Computed values

Calculations on Sr2CaWO6 (Fm-3m) with DFT (PBEsol) yield an energy relative to the P21/c structure of 76.62 meV/atom. Calculations on Ni with DFT (PBE) yield a bulk modulus of 198 GPa. Measurements on it find a bulk modulus of 177.3 GPa (293 K, unmagnetised, soft). With HSE03, we obtain for Li₂CdMn₃O₈ (lithium cadmium manganese oxide) (R3̄m) a largest spin moment on one atom of 2.705 μB. With DFT (r2SCAN), we obtain for κ-Fe3AlC (Pm-3m) a density of states within about 0.2 eV of the Fermi level of 0.718 states/eV per atom, a spin polarisation near the Fermi level of -45.64 % and a largest spin moment on one atom of 2.036 μB. Calculations on intermetallic LiGa₂ (Fm3̄m) with RPBE yield an elastic constant C44 of 5.60 GPa, a Poisson's ratio (Hill average) of 0.424, a longitudinal speed of sound in a polycrystal of 2.945 km/s, a transverse speed of sound in a polycrystal of 1.068 km/s and an elastic Debye temperature of 135.9 K. With HSE06@PBE, we obtain for a sheet of HfSSe an ionization energy of 6.29 eV. With DFT (r2SCAN), we obtain for TiGeSi₂O₈ (Immm) a lattice constant a of 5.593 Å, a lattice constant b of 6.122 Å, a lattice constant c of 6.198 Å, a density of 4.768 g/cm³ and a mean distance to the nearest neighbour of 1.812 Å. Calculations on VPt3 (Pm-3m) with DFT (r2SCAN) yield a density of states within about 0.2 eV of the Fermi level of 0.912 states/eV per atom, a mean Fermi velocity of 3.153 10⁵ m/s, a spin polarisation near the Fermi level of 58.09 %, a shear modulus (Hill average) of 118.6 GPa, a Young's modulus (Hill average) of 307.5 GPa and an elastic constant C11 of 370.6 GPa. With DFT (PBEsol), we obtain for NaZnO₄ (sodium zinc oxide) (P2/m) (+1.5% strain applied along the [010] axis) a lattice constant a of 3.933 Å, a lattice constant b of 3.214 Å, a lattice constant c of 5.110 Å, a density of 3.919 g/cm³, a mean distance to the nearest neighbour of 1.670 Å and a shortest distance from Zn to its first shell of neighbours of 2.091 Å. Calculations on TaSi₃Ge₄ (P4̄3m) with r²SCAN+rVV10 yield a volume of 22.6 Å³/atom. Calculations on Li₂FeO₃ (lithium iron oxide) (C2/m) with DFT (PBEsol) yield a density of states within about 0.4 eV of the Fermi level of 0.417 states/eV per atom and a largest spin moment on one atom of 1.681 μB. With DFT (r2SCAN), we obtain for wurtzite MgS (P63mc) a calculated band gap of 4.16 eV. Calculations on ordered AgCoAl₀.₅Ga₀.₅O₃ (Pmm2) ((001)-plane biaxial strain: +2.4%) with DFT (PBE) (remark: not the ground state) yield a lattice constant a of 3.434 Å, a lattice constant b of 3.938 Å, a lattice constant c of 10.64 Å, a density of 6.076 g/cm³, a mean distance to the nearest neighbour of 2.017 Å and a shortest distance from Ga to its first shell of neighbours of 1.886 Å. With DFT (PBEsol), we obtain for Ru₃HgC (ruthenium mercury carbide) (Pm3̄m) a calculated band gap of 0.00 eV. Calculations on intermetallic Fe₄CoMnNi₂ (P4/mmm) with MACE-MPA-0 (machine-learned potential) yield an elastic constant C11 of 293.5 GPa, an elastic constant C12 of 27.01 GPa, an elastic constant C13 of 143.0 GPa, an elastic constant C33 of 171.5 GPa and an elastic constant C44 of 129.4 GPa. Calculations on Hf₂CN (R3̄m) ((0001)-plane biaxial strain: -1%) with MACE-MPA-0 (machine-learned potential) yield a volume of 11.8 Å³/atom.